DFT results

Within PBEsol+D3(BJ), ordered Sr$_{0.5}$Ca$_{0.5}$O$_2$ (C2, #5) is found to have a m$_h$* (harmonic average over directions) of 1.499 mₑ. Within r2SCAN+SOC, Ru3Al5 (Amm2) is found to have a computed electronic band gap of 0.0 eV.